Simulation summary

optB88-vdW//rev-vdW-DF2 run on Al(CH3CH(CH2)CH3)2Cl adsorbed on the Al-terminated Ni2Al3(10-11) surface (remark: the same calculation in rev-vdW-DF2 missed its lab check on binding energies) finished: ΔG of adsorption at 200 °C and a pressure of 10 Pa, harmonic adsorbate model = -0.73 eV, ΔG of adsorption at 300 °C and a pressure of 10 Pa, harmonic adsorbate model = -0.44 eV, ΔG of adsorption at 400 °C and a pressure of 10 Pa, harmonic adsorbate model = -0.15 eV
rev-vdW-DF2 run on CH3CH2CH2CH3 adsorbate on Ir(100) (remark: this method missed its lab check on binding energies) finished: ΔG of adsorption at 200 °C and a pressure of 10 Pa, harmonic adsorbate model = 0.53 eV, ΔG of adsorption at 300 °C and a pressure of 10 Pa, harmonic adsorbate model = 0.76 eV, ΔG of adsorption at 400 °C and a pressure of 10 Pa, harmonic adsorbate model = 0.99 eV
optB88-vdW//rev-vdW-DF2 run on Al(CH3CH(CH2)CH3)2(N,N'-dimethylacetamidinate) adsorbed on CoAl(110) with mixed Al–Co termination, Me-amd: N,N'-dimethylacetamidinate (remark: the same calculation in rev-vdW-DF2 missed its lab check on binding energies; the program warned about an electronic state) finished: ΔG of adsorption at 300 °C and a pressure of 10 Pa, harmonic adsorbate model = -0.14 eV, ΔG of adsorption at 400 °C and a pressure of 10 Pa, harmonic adsorbate model = 0.22 eV
r2SCAN+rVV10//rev-vdW-DF2 run on Al(CH3CH(CH2)CH3)2(dmap) adsorbed on Al-terminated NiAl(100), dmap: 1-dimethylamino-2-propoxide (remark: the same calculation in rev-vdW-DF2 missed its lab check on binding energies) finished: ΔG of adsorption at 200 °C and a pressure of 10 Pa, harmonic adsorbate model = -1.23 eV, ΔG of adsorption at 300 °C and a pressure of 10 Pa, harmonic adsorbate model = -0.91 eV, ΔG of adsorption at 400 °C and a pressure of 10 Pa, harmonic adsorbate model = -0.59 eV
r2SCAN+rVV10//rev-vdW-DF2 run on SiI3OC(CH3)(CHC(CH3)(O)) adsorbed on Ni/Si-terminated NiSi(010) (axes b < a < c) (remark: the same calculation in rev-vdW-DF2 missed its lab check on binding energies; a lower, chelated state may have been missed) finished: ΔG of adsorption at 200 °C and a pressure of 10 Pa, harmonic adsorbate model = -1.70 eV, ΔG of adsorption at 300 °C and a pressure of 10 Pa, harmonic adsorbate model = -1.35 eV, ΔG of adsorption at 400 °C and a pressure of 10 Pa, harmonic adsorbate model = -1.01 eV
r2SCAN+rVV10//rev-vdW-DF2 run on AlH3 adsorbed on Al-terminated D023-ZrAl3(110) (remark: the same calculation in rev-vdW-DF2 missed its lab check on binding energies) finished: ΔG of adsorption at 200 °C and a pressure of 10 Pa, harmonic adsorbate model = -1.22 eV, ΔG of adsorption at 300 °C and a pressure of 10 Pa, harmonic adsorbate model = -0.97 eV, ΔG of adsorption at 400 °C and a pressure of 10 Pa, harmonic adsorbate model = -0.73 eV
r2SCAN+rVV10//rev-vdW-DF2 run on cyclo[CH(SiI3)CHCHCHCH]* on Si/Ti-terminated Ti5Si3(0001) (remark: the same calculation in rev-vdW-DF2 missed its lab check on binding energies; run without spin, with rev-vdW-DF2's change with spin added; the program warned about an electronic state; some starts fell apart, so it may be short-lived) finished: ΔG of adsorption at 200 °C and a pressure of 10 Pa, harmonic adsorbate model = -1.06 eV, ΔG of adsorption at 300 °C and a pressure of 10 Pa, harmonic adsorbate model = -0.74 eV, ΔG of adsorption at 400 °C and a pressure of 10 Pa, harmonic adsorbate model = -0.43 eV
r2SCAN+rVV10//rev-vdW-DF2 run on adsorbed C6H6 on Si–Ti-terminated C54-TiSi2(131) (lattice constants ordered a < b < c) (remark: the same calculation in rev-vdW-DF2 missed its lab check on binding energies) finished: ΔG of adsorption at 200 °C and a pressure of 10 Pa, harmonic adsorbate model = -0.20 eV, ΔG of adsorption at 300 °C and a pressure of 10 Pa, harmonic adsorbate model = 0.06 eV, ΔG of adsorption at 400 °C and a pressure of 10 Pa, harmonic adsorbate model = 0.31 eV
optB88-vdW//rev-vdW-DF2 run on F adatom on Al/Ru-terminated RuAl(110) (remark: the same calculation in rev-vdW-DF2 missed its lab check on binding energies) finished: ΔG of adsorption at 200 °C and a pressure of 10 Pa, harmonic adsorbate model = -3.80 eV, ΔG of adsorption at 300 °C and a pressure of 10 Pa, harmonic adsorbate model = -3.59 eV, ΔG of adsorption at 400 °C and a pressure of 10 Pa, harmonic adsorbate model = -3.39 eV
optB88-vdW//rev-vdW-DF2 run on CHCNH2 on the mixed cobalt/silicon-terminated CoSi2 (110) surface (remark: the same calculation in rev-vdW-DF2 missed its lab check on binding energies) finished: ΔG of adsorption at 200 °C and a pressure of 10 Pa, harmonic adsorbate model = -1.41 eV, ΔG of adsorption at 300 °C and a pressure of 10 Pa, harmonic adsorbate model = -1.13 eV, ΔG of adsorption at 400 °C and a pressure of 10 Pa, harmonic adsorbate model = -0.84 eV
RPBE//rev-vdW-DF2 run on Al(N(CH3)2)2I adsorbed on Al/Cu-terminated θ-CuAl2(101) (remark: the same calculation in rev-vdW-DF2 missed its lab check on binding energies) finished: ΔG of adsorption at 200 °C and a pressure of 10 Pa, harmonic adsorbate model = 0.73 eV, ΔG of adsorption at 300 °C and a pressure of 10 Pa, harmonic adsorbate model = 1.05 eV, ΔG of adsorption at 400 °C and a pressure of 10 Pa, harmonic adsorbate model = 1.37 eV
optB88-vdW//rev-vdW-DF2 run on Al(CH3CH(CH2)CH3)2(Me-amd) adsorbed on Al/Cu-terminated η2-CuAl(001) (axes b < c < a), Me-amd: N,N'-dimethylacetamidinate (remark: the same calculation in rev-vdW-DF2 missed its lab check on binding energies; some starts fell apart, so it may be short-lived) finished: ΔG of adsorption at 200 °C and a pressure of 10 Pa, harmonic adsorbate model = -0.51 eV, ΔG of adsorption at 300 °C and a pressure of 10 Pa, harmonic adsorbate model = -0.13 eV, ΔG of adsorption at 400 °C and a pressure of 10 Pa, harmonic adsorbate model = 0.23 eV
optB88-vdW//rev-vdW-DF2 run on SiCl3I adsorbed on Mo/Si-terminated tetragonal MoSi2(110) (remark: the same calculation in rev-vdW-DF2 missed its lab check on binding energies) finished: ΔG of adsorption at 200 °C and a pressure of 10 Pa, harmonic adsorbate model = -1.04 eV, ΔG of adsorption at 300 °C and a pressure of 10 Pa, harmonic adsorbate model = -0.79 eV, ΔG of adsorption at 400 °C and a pressure of 10 Pa, harmonic adsorbate model = -0.54 eV
r2SCAN+rVV10//rev-vdW-DF2 run on C6H6 adsorbate on Pt(111) (remark: the same calculation in rev-vdW-DF2 missed its lab check on binding energies) finished: ΔG of adsorption at 200 °C and a pressure of 10 Pa, harmonic adsorbate model = -1.23 eV, ΔG of adsorption at 300 °C and a pressure of 10 Pa, harmonic adsorbate model = -0.95 eV, ΔG of adsorption at 400 °C and a pressure of 10 Pa, harmonic adsorbate model = -0.67 eV